r2SCAN-D4//PBE0-D3(BJ) predicts that the gas-phase reaction Ge(NEtMe)4 → Ge(NHMe)(NEtMe)3 + C2H4 (remark: not checked against measurements) has a ΔH‡ (298 K), one step of 263.8 kJ mol⁻¹. PBE0-D3(BJ)//ωB97X-D3(BJ) gives the gas-phase abstraction Rh(cod)Cp + OH → Rh(cyclo[CH2CH2CHCHCH2CHCHCH])Cp + H2O (cod: 1,5-cyclooctadiene) (remark: the same calculation in ωB97M-V missed its lab check on activation energies) a 298 K activation enthalpy for the doublet channel measured from the separated-reactant asymptote of -1.5 kJ mol⁻¹. PW6B95-D3(BJ)//ωB97X-D3(BJ) predicts that the gas-phase protolysis AlH(CH3)2 + H2O2 → Al(CH3)2(OOH) + H2 (remark: the same calculation in ωB97M-V missed its lab check on activation energies) has an activation enthalpy at 298 K relative to the separated reactants on the singlet surface of -23.4 kJ mol⁻¹. PW6B95-D3(BJ)//ωB97X-D3(BJ) predicts that the gas-phase protolysis Ru(EtCp)2 + HCl → Ru(EtCp)Cl + EtCpH (EtCpH: 1-ethylcyclopentadiene) (remark: the same calculation in ωB97M-V missed its lab check on activation energies; the saddle lies below the separated products) has an activation enthalpy at 298 K relative to the separated reactants on the singlet surface of 125.0 kJ mol⁻¹. PBE0-D3(BJ)//ωB97X-D3(BJ) predicts that the gas-phase ligand exchange MoO2I2 + Al(CH3)3 → MoO2(CH3)I + Al(CH3)2I (remark: not checked against measurements; the saddle lies below the separated products) has an activation enthalpy at 298 K relative to the separated reactants on the singlet surface of -40.9 kJ mol⁻¹. CCSD(T)//PBE0-D3(BJ) predicts that the gas-phase reaction HCHO → CO + H2 (remark: the same calculation in ωB97M-V missed its lab check on main-group barriers) has an enthalpy of activation at 298 K for a single step of 341.6 kJ mol⁻¹. PBE0-D3(BJ)//ωB97X-D3(BJ) gives the homogeneous gas-phase silylation step Co(CH2CHCH2)(CO)3 + SiH4 → Co(SiH3)(CO)3 + CH3CHCH2 (remark: not checked against measurements; part of the path wasn't followed, so the barrier may be higher) an activation enthalpy at 298 K relative to the separated reactants on the singlet surface of 86.7 kJ mol⁻¹. CCSD(T)//PBE0-D3(BJ) gives the gas-phase reaction PH3 + HF → PH2F + H2 (remark: not checked against measurements; the barrier from the reactants' complex may be much higher) a Δ‡H (one step, 298 K, from separated reactants) of 273.6 kJ mol⁻¹. ωB97M(2)//ωB97M-V gives the gas-phase reaction PbEt4 → PbHEt3 + C2H4 (remark: not checked against measurements) a ΔH‡ (298 K), one step of 287.0 kJ mol⁻¹. r2SCAN-D4//ωB97X-D3(BJ) predicts that the gas-phase reaction C6H5NH2 + Si(OCH3)(OSiH3)3 → Si(OH)(OSiH3)3 + C6H5NHCH3 (second reactant: a molecular model of a methoxy group; surface modeled: silica) (remark: not checked against measurements) has an activation enthalpy at 298 K relative to the separated reactants on the singlet surface of 242.8 kJ mol⁻¹. PBE0-D3(BJ)//ωB97X-D3(BJ) gives the gas-phase proton-transfer reaction SiH(CH3)3 + HCOOH → SiH(CH3)2(OCHO) + CH4 (remark: the same calculation in ωB97M-V missed its lab check on activation energies) an activation enthalpy at 298 K relative to the separated reactants on the singlet surface of 148.4 kJ mol⁻¹. r2SCAN-D4//ωB97X-D3(BJ) predicts that the gas-phase reaction SiCl3(CH2CH2CH3) + SiH(OSiH3)3 → SiHCl2(CH2CH2CH3) + SiCl(OSiH3)3 (second reactant: a molecular model of a hydride; surface modeled: silica) (remark: not checked against measurements) has an activation enthalpy at 298 K relative to the separated reactants on the singlet surface of 158.5 kJ mol⁻¹. PW6B95-D3(BJ)//ωB97X-D3(BJ) predicts that the gas-phase reaction Hf(CH3O)3Cp + HOSiH2OSiH2OH → Hf(OSiH2OSiH2OH)(CH3O)2Cp + CH3OH (path: direct proton transfer from the second OH; second reactant: a molecular model of a pair of neighbouring silanols; surface modeled: silica) (remark: not checked against measurements; the saddle lies below the separated products) has an activation enthalpy at 298 K relative to the separated reactants on the singlet surface of -59.2 kJ mol⁻¹. ωB97M-V//ωB97X-D3(BJ) predicts that the gas-phase oxidative addition Ir(acac)(cod) + HCl → IrH(acac)(cod)Cl (acac: acetylacetonate, cod: 1,5-cyclooctadiene) (remark: this method missed its lab check on activation energies) has an activation enthalpy at 298 K relative to the separated reactants on the singlet surface of 34.0 kJ mol⁻¹. ωB97M(2)//PBE0-D3(BJ) predicts that the gas-phase reaction AsH2(NMe2) → AsH + HNMe2 (remark: not checked against measurements; the products need a change of spin) has a ΔH‡ (298 K), one step of 176.2 kJ mol⁻¹. PBE0-D3(BJ) predicts that the gas-phase reaction Hf(NEt2)4 → HfH(NEt2)3 + EtN=CHMe (remark: not checked against measurements; the saddle lies below the separated products) has a ΔH‡ (298 K), one step of 169.0 kJ mol⁻¹ and a single-step entropy of activation, ΔS‡, at 298 K and 1 bar of -17 J/(mol K). CCSD(T)//PBE0-D3(BJ) predicts that the gas-phase reaction Ru(EtCp)(dmpd) + NH3 → Ru(dmpd)(NH2) + EtCpH (dmpd: 2,4-dimethylpentadienyl) (remark: not checked against measurements; the saddle lies below the separated products; the barrier from the reactants' complex may be much higher) has a Δ‡H (one step, 298 K, from separated reactants) of 189.2 kJ mol⁻¹. ωB97M-V//ωB97X-D3(BJ) gives the gas-phase oxidative addition Rh(EtCp)(CO) + NH3 → RhH(EtCp)(NH2)(CO) (remark: this method missed its lab check on activation energies) an activation enthalpy at 298 K relative to the separated reactants on the singlet surface of 4.9 kJ mol⁻¹. ωB97M-V//PBE0-D3(BJ) predicts that the gas-phase reaction PF3 + H2O → PF2(OH) + HF (remark: not checked against measurements; the barrier from the reactants' complex may be much higher) has a Δ‡H (one step, 298 K, from separated reactants) of 131.8 kJ mol⁻¹, a G_TS − ΣG(separated reactants) at 298 K and 1 bar, one step of 175 kJ mol⁻¹, a G_TS − ΣG(separated reactants) at 500 K and 1 bar, one step of 204 kJ mol⁻¹ and a G_TS − ΣG(separated reactants) at 700 K and 1 bar, one step of 233 kJ mol⁻¹. CCSD(T)//ωB97X-D3(BJ) gives the gas-phase insertion GeCl4 + SiCl2 → GeCl3SiCl3 (remark: the same calculation in ωB97M-V missed its lab check on activation energies; its basis overbinds saddles with such heavy atoms, so the barrier is probably too low) an activation enthalpy at 298 K relative to the separated reactants on the singlet surface of 41.7 kJ mol⁻¹. ωB97M-V//ωB97X-D3(BJ) gives the gas-phase protolysis Rh(acac)(cod) + HI → Rh(cod)I + Hacac (Hacac: acetylacetone (enol), acac: acetylacetonate, cod: 1,5-cyclooctadiene) (remark: this method missed its lab check on activation energies; the saddle lies below the separated products) an activation enthalpy at 298 K relative to the separated reactants on the singlet surface of 3.5 kJ mol⁻¹. ωB97M(2)//ωB97M-V predicts that the gas-phase reaction Si3H8 → Si2H6 + SiH2 (remark: the same calculation in ωB97M-V missed its lab check on main-group barriers; the saddle lies below the separated products) has an enthalpy of activation at 298 K for a single step of 176.1 kJ mol⁻¹. r2SCAN-D4//PBE0-D3(BJ) gives the gas-phase reaction Sb(NiPr2)3 → SbH(NiPr2)2 + iPrN=CMe2 (remark: not checked against measurements) a ΔH‡ (298 K), one step of 195.8 kJ mol⁻¹. PW6B95-D3(BJ)//ωB97X-D3(BJ) gives the gas-phase reaction Hf(N(CH3)2)3Cp + SiH3NHSiH3 → Hf(N(SiH3)2)(N(CH3)2)3 + CpH (second reactant: a molecular model of an imide bridge; surface modeled: silicon nitride) (remark: not checked against measurements) an activation enthalpy at 298 K relative to the separated reactants on the singlet surface of 92.2 kJ mol⁻¹. ωB97M(2)//PBE0-D3(BJ) gives the gas-phase reaction ZrCp2Cl2 + NH3 → ZrCpCl2(NH2) + CpH (remark: not checked against measurements; the barrier from the reactants' complex may be much higher) a Δ‡H (one step, 298 K, from separated reactants) of 149.6 kJ mol⁻¹. ωB97M-V//ωB97X-D3(BJ) gives the gas-phase ligand exchange Al(CH3CH(CH3)O)(CH3)2 + SiH3N(CH3)2 → Al(CH3CH(CH3)O)(N(CH3)2)(CH3) + SiH3CH3 (remark: not checked against measurements) an activation enthalpy at 298 K relative to the separated reactants on the singlet surface of 8.8 kJ mol⁻¹. r2SCAN-D4//PBE0-D3(BJ) gives the gas-phase reaction SbH2(NiPr2) → SbH + HNiPr2 (remark: not checked against measurements; the products need a change of spin) a ΔH‡ (298 K), one step of 146.3 kJ mol⁻¹. CCSD(T)//PBE0-D3(BJ) gives the gas-phase reaction SnH3(NiPr2) → SnH4 + iPrN=CMe2 (remark: not checked against measurements) a ΔH‡ (298 K), one step of 242.5 kJ mol⁻¹. ωB97M(2)//PBE0-D3(BJ) predicts that the gas-phase reaction TiCp(NMe2)3 + SiH4 → TiCpH(NMe2)2 + SiH3(NMe2) (remark: not checked against measurements; a lower saddle may have been missed) has a Δ‡H (one step, 298 K, from separated reactants) of 81.2 kJ mol⁻¹. ωB97M-V//PBE0-D3(BJ) gives the gas-phase reaction AlH2(OEt) → AlH2(OH) + C2H4 (remark: not checked against measurements) a ΔH‡ (298 K), one step of 266.0 kJ mol⁻¹, a Gibbs free energy of activation at 298 K and 1 bar (one step) of 266 kJ mol⁻¹, a Gibbs free energy of activation at 500 K and 1 bar (one step) of 266 kJ mol⁻¹ and a Gibbs free energy of activation at 700 K and 1 bar (one step) of 266 kJ mol⁻¹. ωB97M-V//ωB97X-D3(BJ) predicts that the gas-phase reaction Si(CH3)3(OCH3) + Si(OH)(CH3)(OSiH3)2 → Si(CH3)(OSiH3)2(OSi(CH3)3) + CH3OH (second reactant: a molecular model of a silanol beside a methyl; surface modeled: a low-k organosilicate) (remark: not checked against measurements) has an activation enthalpy at 298 K relative to the separated reactants on the singlet surface of 89.9 kJ mol⁻¹. ωB97M-V//PBE0-D3(BJ) gives the gas-phase reaction AsH2(iBu) → AsH + isobutane (remark: not checked against measurements; the products need a change of spin) a ΔH‡ (298 K), one step of 195.7 kJ mol⁻¹, a Gibbs free energy of activation at 298 K and 1 bar (one step) of 196 kJ mol⁻¹, a Gibbs free energy of activation at 500 K and 1 bar (one step) of 197 kJ mol⁻¹ and a Gibbs free energy of activation at 700 K and 1 bar (one step) of 198 kJ mol⁻¹.